We ran DFT (r2SCAN) on chalcopyrite AgInS2(101) surface (I-42d) (terminated by Ag over S, from the bulk band edges) and found that its CBM depth below vacuum is 5.00 eV.